DFT results

amorphous InGaZnO4 of low density (5.24 g/cm³), Zn atom (neighbours O at 1.98, 2.04, 2.09 and 2.14 Å; nearest metal Zn at 2.90 Å; 1.67 Å from the defect) at an O vacancy (charge +2; the missing O was bonded to 2 Ga and 1 Zn; nearest metals Zn at 1.7 Å, Ga at 2.6 Å, Ga at 2.8 Å, Ga at 3.6 Å and Ga at 3.7 Å)
functional: LAK on r2SCAN geometries
remark: such values missed their lab check; a learned potential made the glass; includes a lasting rearrangement of the glass; the sign means little, as η is near 1
⁶⁷Zn quadrupole coupling C_Q (eQV_zz/h): -13.6 MHz
electric-field-gradient (EFG) asymmetry η: 0.95